## Ni2TiGe (Fm-3m)
r2SCAN results
reflectivity (450 nm): 52 %
reflectivity (550 nm): 46 %
reflectivity (633 nm): 46 %
reflectivity (650 nm): 44 %

## Ni$_{2}$SnTe$_{2}$ (P6$_{3}$/mmc, #194)
r2SCAN+rVV10 results
reflectivity (450 nm): 53 %
reflectivity (550 nm): 52 %
reflectivity (633 nm): 47 %
reflectivity (650 nm): 48 %

## NbCrB$_{4}$ (P6/mmm, #191)
r2SCAN results
reflectivity (450 nm): 50 %
reflectivity (550 nm): 52 %
reflectivity (633 nm): 62 %
reflectivity (650 nm): 63 %

## VMoIrPt (Pmmm, #47)
r2SCAN results
reflectivity (450 nm): 62 %
reflectivity (550 nm): 63 %
reflectivity (633 nm): 64 %
reflectivity (650 nm): 63 %

## SmPdAl (Pnma)
r2SCAN results
reflectivity (450 nm): 50 %
reflectivity (550 nm): 55 %
reflectivity (633 nm): 58 %
reflectivity (650 nm): 59 %

## Ca$_{2}$Au$_{4}$Ga$_{3}$Sn (P$\bar{4}$m2, #115)
r2SCAN results
reflectivity (450 nm): 54 %
reflectivity (550 nm): 67 %
reflectivity (633 nm): 68 %
reflectivity (650 nm): 69 %

## NbMo (Imma, #74)
r2SCAN results
reflectivity (450 nm): 59 %
reflectivity (550 nm): 58 %
reflectivity (633 nm): 59 %
reflectivity (650 nm): 60 %

## Ni3RhAl4 (P4/mmm)
r2SCAN results
reflectivity (450 nm): 41 %
reflectivity (550 nm): 38 %
reflectivity (633 nm): 44 %
reflectivity (650 nm): 48 %

## PdZn$_{3}$Al$_{12}$ (P4/mmm, #123)
r2SCAN results
reflectivity (450 nm): 84 %
reflectivity (550 nm): 83 %
reflectivity (633 nm): 79 %
reflectivity (650 nm): 79 %

## Y5NiZn4 (P4/mmm)
r2SCAN results
reflectivity (450 nm): 45 %
reflectivity (550 nm): 46 %
reflectivity (633 nm): 47 %
reflectivity (650 nm): 47 %

## BaSrCu$_{10}$ (Pmmm, #47)
r2SCAN results
reflectivity (450 nm): 53 %
reflectivity (550 nm): 57 %
reflectivity (633 nm): 62 %
reflectivity (650 nm): 64 %

## W$_{6}$AlSi (Pm$\bar{3}$, #200)
r2SCAN results
reflectivity (450 nm): 57 %
reflectivity (550 nm): 57 %
reflectivity (633 nm): 55 %
reflectivity (650 nm): 55 %

## Zr4Se5S (C2/m)
r2SCAN results
reflectivity (450 nm): 39 %
reflectivity (550 nm): 45 %
reflectivity (633 nm): 52 %
reflectivity (650 nm): 52 %

## MnRuZn$_{2}$ (I4/mmm, #139)
r2SCAN results
reflectivity (450 nm): 58 %
reflectivity (550 nm): 55 %
reflectivity (633 nm): 50 %
reflectivity (650 nm): 49 %

## Au$_{3}$InGa$_{2}$ (P2$_{1}$/m, #11)
r2SCAN results
reflectivity (450 nm): 71 %
reflectivity (550 nm): 71 %
reflectivity (633 nm): 73 %
reflectivity (650 nm): 73 %

## SrMgZn$_{2}$Ga (I4mm, #107)
r2SCAN results
reflectivity (450 nm): 57 %
reflectivity (550 nm): 63 %
reflectivity (633 nm): 63 %
reflectivity (650 nm): 63 %

## Ca$_{2}$La$_{2}$Rh (P4/mmm, #123)
r2SCAN results
reflectivity (450 nm): 46 %
reflectivity (550 nm): 54 %
reflectivity (633 nm): 62 %
reflectivity (650 nm): 61 %

## YMgAu$_{2}$Ga$_{2}$ (P$\bar{3}$m1, #164)
r2SCAN results
reflectivity (450 nm): 45 %
reflectivity (550 nm): 38 %
reflectivity (633 nm): 51 %
reflectivity (650 nm): 55 %

## Ca$_{3}$Pt$_{3}$Ge (C2/m, #12)
r2SCAN results
reflectivity (450 nm): 43 %
reflectivity (550 nm): 48 %
reflectivity (633 nm): 50 %
reflectivity (650 nm): 51 %

## Ba4Cu3Ag (Pmm2)
r2SCAN results
reflectivity (450 nm): 42 %
reflectivity (550 nm): 53 %
reflectivity (633 nm): 60 %
reflectivity (650 nm): 60 %

## Y$_{2}$TaPt$_{4}$Si$_{3}$ (P$\bar{4}$m2, #115)
r2SCAN results
reflectivity (450 nm): 43 %
reflectivity (550 nm): 42 %
reflectivity (633 nm): 39 %
reflectivity (650 nm): 39 %

## MoNi$_{2}$B$_{4}$ (Immm, #71)
r2SCAN results
reflectivity (450 nm): 49 %
reflectivity (550 nm): 46 %
reflectivity (633 nm): 47 %
reflectivity (650 nm): 48 %

## Mg$_{5}$Pt$_{3}$ (I4/mcm, #140)
r2SCAN results
reflectivity (450 nm): 54 %
reflectivity (550 nm): 55 %
reflectivity (633 nm): 64 %
reflectivity (650 nm): 67 %

## La$_{2}$AgAuGe$_{2}$ (P3m1, #156)
r2SCAN results
reflectivity (450 nm): 47 %
reflectivity (550 nm): 46 %
reflectivity (633 nm): 54 %
reflectivity (650 nm): 56 %

## VCrIrAl (F$\bar{4}$3m, #216)
r2SCAN results
reflectivity (450 nm): 52 %
reflectivity (550 nm): 56 %
reflectivity (633 nm): 50 %
reflectivity (650 nm): 50 %

## Ca$_{3}$HfRh$_{4}$ (P4/mmm, #123)
r2SCAN results
reflectivity (450 nm): 40 %
reflectivity (550 nm): 53 %
reflectivity (633 nm): 60 %
reflectivity (650 nm): 62 %

## Ag4Zn5 (I4/mmm)
r2SCAN results
reflectivity (450 nm): 70 %
reflectivity (550 nm): 72 %
reflectivity (633 nm): 79 %
reflectivity (650 nm): 79 %

## RhAu$_{2}$In$_{2}$Bi$_{2}$ (C2/m, #12)
r2SCAN results
reflectivity (450 nm): 63 %
reflectivity (550 nm): 64 %
reflectivity (633 nm): 63 %
reflectivity (650 nm): 63 %

## YCo$_{4}$Al (P$\bar{6}$m2, #187)
r2SCAN results
reflectivity (450 nm): 58 %
reflectivity (550 nm): 61 %
reflectivity (633 nm): 63 %
reflectivity (650 nm): 64 %

## ScPtAl$_{4}$Ge$_{2}$ (R$\bar{3}$m, #166)
r2SCAN results
reflectivity (450 nm): 53 %
reflectivity (550 nm): 56 %
reflectivity (633 nm): 53 %
reflectivity (650 nm): 52 %

## Mg$_{4}$RhSn$_{2}$ (Cmmm, #65)
r2SCAN results
reflectivity (450 nm): 50 %
reflectivity (550 nm): 50 %
reflectivity (633 nm): 55 %
reflectivity (650 nm): 55 %

## Y2W2C3 (C2/m)
r2SCAN results
reflectivity (450 nm): 38 %
reflectivity (550 nm): 42 %
reflectivity (633 nm): 45 %
reflectivity (650 nm): 46 %